{"formula": "hexagonal TaS2(0001) on a tetragonal TiAl(101) substrate", "xc": "r²SCAN+rVV10", "work of separation [J/m²]": 2.32, "shortest distance across [Å]": 2.37, "contact potential [eV]": 1.69}
{"formula": "Ir(001) deposited on zircon-structured YVO4(100)", "xc": "r²SCAN+rVV10 with HSE06 band edges", "electron barrier [eV]": 0.810}
{"formula": "monolayer GaSe on NbS2", "xc": "r²SCAN+rVV10", "unrelaxed work of separation [J/m²]": 0.265, "spacing [Å]": 3.34, "work function of the contact [eV]": 6.29, "change of vacuum level on adding the sheet [eV]": -0.552}
{"formula": "hcp Os(0001) on an α-Mg3Sb2(0001) substrate", "xc": "r²SCAN+rVV10", "remark": "this method failed a lab check: work of separation", "work of separation [J/m²]": 2.03}
{"formula": "As4BeGe2Zn", "sg": "I-4, no. 82", "xc": "r²SCAN", "shear modulus [GPa]": 51, "Young's modulus [GPa]": 123}
{"formula": "orthorhombic Mo2C(010) on a tetragonal ZnF2(100) substrate", "xc": "r²SCAN+rVV10", "remark": "this method failed a lab check: work of separation", "work of separation [J/m²]": 1.88}
{"formula": "cubic Li2Se(111) on a hexagonal CdSe(10-10) substrate", "xc": "r²SCAN+rVV10", "work of separation [J/m²]": 0.550, "shortest distance across [Å]": 2.45, "interface dipole [eV]": -1.72}
{"formula": "rhombohedral Ti8C5(0001) on an orthorhombic AlGaN2(010) [wurtzite (10-10)] substrate", "xc": "r²SCAN+rVV10", "shortest distance across [Å]": 2.03, "interface dipole [eV]": 0.653}
{"formula": "trigonal SnS2(0001)/hexagonal perovskite Ba5Ta4O15(0001) heterojunction", "xc": "r²SCAN+rVV10 with HSE06 band edges", "valence offset (film less substrate) [eV]": -1.15, "conduction offset (film less substrate) [eV]": -3.21}
{"formula": "monoclinic InGa3N4(010) [wurtzite (11-20)] on a defect chalcopyrite ZnAl2Se4(100) substrate", "xc": "r²SCAN+rVV10", "work of separation [J/m²]": 0.394, "shortest distance across [Å]": 2.76, "interface dipole [eV]": 0.955}
{"formula": "I4/m Zr5Te4(100) on Fm-3m SrS(100), fit 2", "xc": "r²SCAN+rVV10 with HSE06 band edges", "remark": "this method failed a lab check: a barrier's change between two metals on one substrate", "electron barrier [eV]": 0.949, "hole barrier [eV]": 2.47}
{"formula": "P63mc PbI2(0001) [4H polytype] on P-3m1 La2O3(0001)", "xc": "r²SCAN+rVV10", "work of separation [J/m²]": 0.247, "shortest distance across [Å]": 3.34, "interface dipole [eV]": -0.0865}
{"formula": "orthorhombic Ag3Sn(100)/cubic Li2S(111)", "xc": "r²SCAN+rVV10 with HSE06 band edges", "remark": "this method failed a lab check: a barrier's change between two metals on one substrate", "electron barrier [eV]": 2.48, "hole barrier [eV]": 1.84}
{"formula": "rhombohedral RbHoSe2(10-14)/monoclinic ZrO2(110) heterojunction", "xc": "r²SCAN+rVV10 with HSE06 band edges", "remark": "4f levels left out", "valence offset (film less substrate) [eV]": 2.24, "conduction offset (film less substrate) [eV]": -0.394}
{"formula": "fluorite CaF2(111)/A-type Nd2O3(0001) heterojunction", "xc": "r²SCAN+rVV10 with HSE06 band edges", "remark": "4f levels left out", "valence offset (film less substrate) [eV]": -2.56, "conduction offset (film less substrate) [eV]": 1.66}
{"formula": "wurtzite AlN", "xc": "r²SCAN+rVV10", "energy of formation [eV per atom]": -1.69, "expt.": "formation enthalpy = -318 kJ/mol (hexagonal, 298 K)"}